At the harmonic transition-state theory on r2SCAN+rVV10//rev-vdW-DF2 level, cyclo[CH(SiH2)CHCHCHCH]* + * → cyclo[CH(SiH)CHCHCHCH]* + H* on Si/Ti-terminated TiSi2(131) in the C54 structure, Miller indices referred to axes with a < b < c (remark: the same calculation in rev-vdW-DF2 missed its lab check on barriers; an adsorbate has partly split) shows a log10 k_fwd (s⁻¹) at 200 °C of 8.2, a log10 k_fwd (s⁻¹) at 300 °C of 9.1 and a log10 k_fwd (s⁻¹) at 400 °C of 9.7.
At the harmonic transition-state theory on r2SCAN+rVV10//rev-vdW-DF2 level, the reaction Al(acac)* → Al* + acac* on Al-terminated Ni2Al3(10-11) (acac: acetylacetonate) (remark: the same calculation in rev-vdW-DF2 missed its lab check on barriers) shows a log10 k_fwd (s⁻¹) at 200 °C of 3.8, a log10 k_fwd (s⁻¹) at 300 °C of 5.4, a log10 k_fwd (s⁻¹) at 400 °C of 6.5 and a common logarithm of the rate constant of the back reaction in s⁻¹ per site, at 300 °C and unit coverages of 1.0.
According to harmonic transition-state theory on rev-vdW-DF2, the reaction Hf(NH)I4* + H* → Hf(NH)I3* + HI* on Hf/N-terminated HfN(100) (remark: this method missed its lab check on barriers; a much lower path may exist; the path's real top is probably higher; only an estimate, as no saddle converged; a reactant or product has no intact minimum) has a log10 of the forward reaction rate per site in s⁻¹ at unit coverages and 200 °C of -9.1, a log10 of the forward reaction rate per site in s⁻¹ at unit coverages and 300 °C of -5.2 and a log10 of the forward reaction rate per site in s⁻¹ at unit coverages and 400 °C of -2.5.
According to harmonic transition-state theory on optB88-vdW//rev-vdW-DF2, Co(CO)4(ads) → Co(CO)3(ads) + CO(ads) on CoSi(100) (Co/Si termination, Co precoverage 20.5 nm⁻²) (1.17 nm² cell) (remark: the same calculation in rev-vdW-DF2 missed its lab check on clean surfaces' barriers; an adsorbed state may be short-lived; it may split as it lands; may be too fast, as any rise to the separated fragments isn't counted) has a log10 k_fwd (s⁻¹) at 200 °C of 12.5, a log10 k_fwd (s⁻¹) at 300 °C of 12.5 and a log10 k_fwd (s⁻¹) at 400 °C of 12.6.
At the harmonic transition-state theory on RPBE//rev-vdW-DF2 level, the reaction RuF2* + H* → RuF* + HF* on Al/Ru-terminated RuAl(110) (remark: the saddle is only one stage's, and another may be higher; DFT didn't follow the whole path) shows a log10 of the forward reaction rate per site in s⁻¹ at unit coverages and 200 °C of -0.8, a log10 of the forward reaction rate per site in s⁻¹ at unit coverages and 300 °C of 1.9, a log10 of the forward reaction rate per site in s⁻¹ at unit coverages and 400 °C of 3.7 and a common logarithm of the rate constant of the back reaction in s⁻¹ per site, at 300 °C and unit coverages of 6.3.
At the harmonic transition-state theory on rev-vdW-DF2 level, the reaction AlH3(N(CH3)3)* → AlH3* + N(CH3)3* on Al-terminated θ-CuAl2(001) precovered with 6.2 I per nm² (1.46 nm² cell) (remark: this method missed its lab check on clean surfaces' barriers; the layer rearranges into a higher form than its reference, and a lower one may exist; the surface itself rearranges; no saddle, and the path may rise further; may be too fast, as any rise to the separated fragments isn't counted) shows a log10 k_fwd (s⁻¹) at 200 °C of 4.3, a log10 k_fwd (s⁻¹) at 300 °C of 6.0 and a log10 k_fwd (s⁻¹) at 400 °C of 7.2.
According to harmonic transition-state theory on RPBE//rev-vdW-DF2, the reaction Rh(hfac)(CO)2* + O* → Rh(CO)2* + CF3C(O)2CHC(CF3)O* on Rh(111) precovered with 7.6 O per nm² (1.57 nm² cell, hfac: hexafluoroacetylacetonate) (remark: the layer rearranges into a higher form than its reference, and a lower one may exist; the layer has a lower arrangement that the search missed; the search may have missed a lower arrangement of the layer; the barrier may be too low, as DFT didn't follow the whole path; DFT didn't follow the whole path; may be too fast, as any rise to the separated fragments isn't counted) has a log10 of the forward reaction rate per site in s⁻¹ at unit coverages and 200 °C of -18.9, a log10 of the forward reaction rate per site in s⁻¹ at unit coverages and 300 °C of -13.5 and a log10 of the forward reaction rate per site in s⁻¹ at unit coverages and 400 °C of -9.8.
According to harmonic transition-state theory on RPBE//rev-vdW-DF2, CH3CH2I(ads) → CH2CH2I(ads) + H(ads) on Ru(0001) at a CH2CHCH2 precoverage of 2.9 nm⁻² (1.02 nm² cell) (remark: the reactant is unbound in this method, so this means little) has a log10 k_fwd (s⁻¹) at 200 °C of -1.5, a log10 k_fwd (s⁻¹) at 300 °C of 0.9 and a log10 k_fwd (s⁻¹) at 400 °C of 2.5.
According to harmonic transition-state theory on optB88-vdW//rev-vdW-DF2, the loss of one O atom from adsorbed OCCH2CC(O)O to the Ir(100) surface, leaving CCH2CC(O)O* and O* (remark: the same calculation in rev-vdW-DF2 missed its lab check on barriers) has a log10 k_fwd (s⁻¹) at 200 °C of 1.3, a log10 k_fwd (s⁻¹) at 300 °C of 3.1, a log10 k_fwd (s⁻¹) at 400 °C of 4.5 and a common logarithm of the rate constant of the back reaction in s⁻¹ per site, at 300 °C and unit coverages of 3.3.
According to harmonic transition-state theory on rev-vdW-DF2, the reaction SiH2CH3* → CH3* + SiH2* on Mo/Si-terminated tetragonal MoSi2(110) (remark: this method missed its lab check on barriers) has a log10 k_fwd (s⁻¹) at 200 °C of 1.4, a log10 k_fwd (s⁻¹) at 300 °C of 3.4, a log10 k_fwd (s⁻¹) at 400 °C of 4.8 and a common logarithm of the rate constant of the back reaction in s⁻¹ per site, at 300 °C and unit coverages of 5.5.
According to harmonic transition-state theory on rev-vdW-DF2, the reaction AlCpCl* → Al(Cp)* + Cl* on Al-terminated D023-ZrAl3(110) (remark: this method missed its lab check on barriers) has a log10 k_fwd (s⁻¹) at 200 °C of 11.1, a log10 k_fwd (s⁻¹) at 300 °C of 11.4, a log10 k_fwd (s⁻¹) at 400 °C of 11.7 and a common logarithm of the rate constant of the back reaction in s⁻¹ per site, at 300 °C and unit coverages of 11.1.
According to harmonic transition-state theory on RPBE//rev-vdW-DF2, the reaction Ti(N(CH3)2)2Cl2* → Ti(N(CH3)2)Cl2* + N(CH3)2* on Al-terminated γ-TiAl(110) precovered with 17.5 Al per nm² (1.37 nm² cell) (remark: may be too fast, as any rise to the separated fragments isn't counted; the reactant is unbound in this method, so this means little) has a log10 k_fwd (s⁻¹) at 200 °C of 11.5, a log10 k_fwd (s⁻¹) at 300 °C of 11.9 and a log10 k_fwd (s⁻¹) at 400 °C of 12.2.
According to harmonic transition-state theory on RPBE//rev-vdW-DF2, the reaction MoO2(acac)2* → MoO(acac)2* + O* on Mo(110) precovered with 1.7 acac per nm² (1.75 nm² cell, acac: acetylacetonate) (remark: the saddle has no imaginary mode on a rigid slab; the layer rearranges into a higher form than its reference, and a lower one may exist; the search may have missed a lower arrangement of the layer; may be too fast, as any rise to the separated fragments isn't counted) has a log10 k_fwd (s⁻¹) at 200 °C of 1.0, a log10 k_fwd (s⁻¹) at 300 °C of 3.0, a log10 k_fwd (s⁻¹) at 400 °C of 4.4 and a log10 of the reactive sticking coefficient at 300 °C, neglecting site blocking by the layer of -9.1.
At the harmonic transition-state theory on optB88-vdW//rev-vdW-DF2 level, SiH3Cl* → SiH2Cl* + H* on the Si-terminated NbSi2(10-12) surface with 7.8 CH3O/nm² preadsorbed (1.53 nm² cell) (remark: the same calculation in rev-vdW-DF2 missed its lab check on clean surfaces' barriers; the surface itself rearranges; an adsorbed state may be short-lived; it may split as it lands; the layer rearranges into a higher form than its reference, and a lower one may exist; the barrier may be far too high, as the top wasn't joined to the reactant; no saddle, as the path falls straight to the products) shows a log10 k_fwd (s⁻¹) at 200 °C of 0.5, a log10 k_fwd (s⁻¹) at 300 °C of 2.2 and a log10 k_fwd (s⁻¹) at 400 °C of 3.4.
At the harmonic transition-state theory on r2SCAN+rVV10//rev-vdW-DF2 level, the reaction TaNBr4* → TaBr4* + N* on N-terminated ε-TaN(10-11) (remark: the same calculation in rev-vdW-DF2 missed its lab check on barriers; a lower path, on which other bonds change too, may exist) shows a log10 k_fwd (s⁻¹) at 200 °C of -15.0, a log10 k_fwd (s⁻¹) at 300 °C of -10.1, a log10 k_fwd (s⁻¹) at 400 °C of -6.7 and a common logarithm of the rate constant of the back reaction in s⁻¹ per site, at 300 °C and unit coverages of -7.5.
At the harmonic transition-state theory on r2SCAN+rVV10//rev-vdW-DF2 level, the reaction Al(N(CH3)2)(iPr-amd)* → Al(iPr-amd)* + N(CH3)2* on Al-terminated NiAl(100) (iPr-amd: N,N'-diisopropylacetamidinate) (remark: the same calculation in rev-vdW-DF2 missed its lab check on barriers) shows a log10 k_fwd (s⁻¹) at 200 °C of 1.8, a log10 k_fwd (s⁻¹) at 300 °C of 3.6, a log10 k_fwd (s⁻¹) at 400 °C of 4.9 and a common logarithm of the rate constant of the back reaction in s⁻¹ per site, at 300 °C and unit coverages of 0.9.
At the harmonic transition-state theory on r2SCAN+rVV10//rev-vdW-DF2 level, the reaction Si2Cl6* → 2 SiCl3* on Ni-terminated δ-Ni2Si(100) (axes b < a < c) precovered with 3.8 CO per nm² (1.05 nm² cell) (remark: the same calculation in rev-vdW-DF2 missed its lab check on clean surfaces' barriers; the layer rearranges into a higher form than its reference, and a lower one may exist; DFT didn't follow the whole path; may be too fast, as any rise to the separated fragments isn't counted) shows a log10 k_fwd (s⁻¹) at 200 °C of -2.9, a log10 k_fwd (s⁻¹) at 300 °C of -0.2, a log10 k_fwd (s⁻¹) at 400 °C of 1.7 and a log10 of the reactive sticking coefficient at 300 °C, neglecting site blocking by the layer of -11.3.
According to harmonic transition-state theory on r2SCAN+rVV10//rev-vdW-DF2, the reaction SiHCl3* → SiHCl2* + Cl* on Si-terminated IrSi(011) (axes b < a < c) precovered with 7.6 Cl per nm² (1.57 nm² cell) (remark: the same calculation in rev-vdW-DF2 missed its lab check on clean surfaces' barriers; the layer rearranges into a higher form than its reference, and a lower one may exist; may be too fast, as any rise to the separated fragments isn't counted) has a log10 k_fwd (s⁻¹) at 200 °C of -6.2, a log10 k_fwd (s⁻¹) at 300 °C of -3.1, a log10 k_fwd (s⁻¹) at 400 °C of -0.9 and a log10 of the reactive sticking coefficient at 300 °C, neglecting site blocking by the layer of -16.7.
At the harmonic transition-state theory on RPBE//rev-vdW-DF2 level, the surface dissociation step PF3* + * → PF2* + F* on Co/Si-terminated CoSi2(110) shows a log10 k_fwd (s⁻¹) at 200 °C of 2.3, a log10 k_fwd (s⁻¹) at 300 °C of 4.1, a log10 k_fwd (s⁻¹) at 400 °C of 5.4, a common logarithm of the rate constant of the back reaction in s⁻¹ per site, at 300 °C and unit coverages of 5.1 and a log10 of the reactive sticking coefficient at 300 °C of -5.0.
At the harmonic transition-state theory on RPBE//rev-vdW-DF2 level, the reaction Ni(CH2CHCH2)(Cp)* → Ni(CH2CHCH)(Cp)* + H* on Ni/Si-terminated NiSi(111) precovered with 4.3 I per nm² (1.16 nm² cell) (remark: the layer rearranges into a higher form than its reference, and a lower one may exist; may be too fast, as any rise to the separated fragments isn't counted; the reactant is unbound in this method, so this means little) shows a log10 k_fwd (s⁻¹) at 200 °C of 4.2, a log10 k_fwd (s⁻¹) at 300 °C of 5.9 and a log10 k_fwd (s⁻¹) at 400 °C of 7.1.
At the harmonic transition-state theory on rev-vdW-DF2 level, the reaction Si3H8* → SiH3SiHSiH3* + H* on Si-terminated Mo3Si(110) precovered with 8.9 Cl per nm² (1.35 nm² cell) (remark: this method missed its lab check on clean surfaces' barriers; the saddle has no imaginary mode on a rigid slab; the layer rearranges into a higher form than its reference, and a lower one may exist; the barrier may be too low, as DFT didn't follow the whole path; the saddle is mainly another motion than the bond's breaking) shows a log10 k_fwd (s⁻¹) at 200 °C of -13.1, a log10 k_fwd (s⁻¹) at 300 °C of -9.1, a log10 k_fwd (s⁻¹) at 400 °C of -6.3 and a log10 of the reactive sticking coefficient at 300 °C, neglecting site blocking by the layer of -22.6.